Calculated properties

PBE0-D3(BJ) predicts that gaseous AlMe2Cl(thf) (thf: tetrahydrofuran) has a total dipole moment of 5.86 D, an energy of the highest-lying occupied molecular orbital of -7.06 eV, a calculated HOMO-LUMO separation of 6.58 eV, a zero-point vibrational energy (ZPVE) of 505.8 kJ mol⁻¹, a standard-state entropy at 298 K of 469 J/(mol K) and a harmonic wavenumber of the strongest infrared band of 727 cm⁻¹.

scalar-relativistic r2SCAN gives an isolated pair of neutral Sr and Zr atoms (lowest electronic state found, positive if the Zr end is positive) a dipole moment at a separation of 0.7 Å of -0.97 D, a dipole moment at a separation of 0.8 Å of -0.97 D, a dipole moment at a separation of 0.9 Å of -0.50 D, a dipole moment at a separation of 1 Å of -0.20 D, a dipole moment at a separation of 1.1 Å of -0.48 D and a dipole moment at a separation of 1.2 Å of -0.15 D.

scalar-relativistic r2SCAN predicts that an isolated Sn⁰–Cs⁰ atom pair (μ < 0 if Cs is δ−, lowest-energy electronic solution found) has a dipole moment at a separation of 0.8 Å of -0.90 D, a dipole moment at a separation of 0.9 Å of 0.96 D, a dipole moment at a separation of 1 Å of 2.12 D, a dipole moment at a separation of 1.1 Å of 3.45 D, a dipole moment at a separation of 1.2 Å of 4.43 D and a dipole moment at a separation of 1.3 Å of 5.09 D.

PBE0-D3(BJ) gives gaseous ReH(CO)5 a total dipole moment of 0.26 D, an energy of the highest-lying occupied molecular orbital of -7.79 eV, a calculated HOMO-LUMO separation of 6.02 eV, a zero-point vibrational energy (ZPVE) of 130.5 kJ mol⁻¹, a standard-state entropy at 298 K of 446 J/(mol K) and a harmonic wavenumber of the strongest infrared band of 2116 cm⁻¹.